Compound  System  Functional  Remark  Result
β-Si3N4(0001) with 6.0 NH2 and 6.0 NH per nm²  band of the antisymmetric N-H stretch of weakly hydrogen-bonded NH2 bonded to Si (one mode per cell) at the reacting site after the step N-H* + HfCp(NMe2)3 → N-Hf(C5H5)(NMe2)2* + HNMe2, 1.5 nm² cell  rev-vdW-DF2  the product may have lower forms  d_avg of the bonds involved in the stretching mode 1.021 Å
gas-phase reaction SiH2Et2 → SiH2Et + Et  -  PBE0-D3(BJ)  -  bond dissociation enthalpy, ΔH_298 342.3 kJ/mol; ΔS of reaction at T = 298 K and p = 1 bar 196 J/(mol K)
Ir_6 cluster supported on a MoSe2 monolayer  lowest form found, unreacted with the surface  HSE06+D3(BJ)//r2SCAN+rVV10  the same calculation in r2SCAN+rVV10 missed its lab check  energy released per atom on forming the adsorbed cluster from free gas-phase atoms (positive if exothermic) 4.32 eV
AlH2(N(CH3)2) adsorption on Al/Rh-terminated RhAl(110)  -  detailed balance with unit sticking on RPBE//rev-vdW-DF2  the same calculation in rev-vdW-DF2 missed its lab check on binding energies  desorption rate constant at 200 °C, log10(k/s⁻¹) -10.2; desorption rate constant at 300 °C, log10(k/s⁻¹) -5.7; desorption rate constant at 400 °C, log10(k/s⁻¹) -2.5